When CaRh2S6 (space group #162) is calculated with PET-OMAD-S (machine-learned potential), the lowest optical phonon at the zone centre (negative if imaginary) is -80.24 cm⁻¹. We ran PET-OMat-S (machine-learned potential) on TiCo2NiAl2 (space group #38) and found that its lowest optical phonon at the zone centre (negative if imaginary) is 129.3 cm⁻¹. When NaHgTe (space group #12) is calculated with r2SCAN, the lowest optical phonon at the zone centre (negative if imaginary) is 37.69 cm⁻¹. When Cd2GeSiAs4 (space group #1) is calculated with PET-OMat-S (machine-learned potential), the lowest optical phonon at the zone centre (negative if imaginary) is 25.30 cm⁻¹. We ran MACE-MPA-0 (machine-learned potential) on TaWCo3Cu (space group #160) and found that its lowest optical phonon at the zone centre (negative if imaginary) is 18.73 cm⁻¹. When Pb5HgSe6 (space group #12) is calculated with GFN1-xTB (tight binding), the lowest optical phonon at the zone centre (negative if imaginary) is 35.32 cm⁻¹. When Si7GeSn6 (space group #44) is calculated with MACE-MPA-0 (machine-learned potential), the lowest optical phonon at the zone centre (negative if imaginary) is 32.40 cm⁻¹. When ordered NbW0.8Mo0.2 (space group #123) is calculated with HSE06, the lowest optical phonon at the zone centre (negative if imaginary) is 39.16 cm⁻¹. When copper aluminate (space group #111) is calculated with MACE-MPA-0 (machine-learned potential), the lowest optical phonon at the zone centre (negative if imaginary) is 117.9 cm⁻¹. When Ag2CuInS4 (space group I-42m) is calculated with PET-OMat-S (machine-learned potential), the lowest optical phonon at the zone centre (negative if imaginary) is 57.58 cm⁻¹. When TiRhCoCu (space group Pmmm) is calculated with MACE-MPA-0 (machine-learned potential), the lowest optical phonon at the zone centre (negative if imaginary) is 151.5 cm⁻¹. We ran PET-OMAD-S (machine-learned potential) on Mg2Si3 (space group Pnnm) and found that its lowest optical phonon at the zone centre (negative if imaginary) is -140.0 cm⁻¹.